Simulation summary

Crystal	Symmetry	System	Functional	Nearest-neighbour K–As distance, charge state -2 [Å]	Displacement of K from the lattice site in charge state -2 [Å]
In3AlAs4	P-43m, #215	substitutional potassium on the aluminum site (KAl), ordered alloy	HSE06	2.99	1.04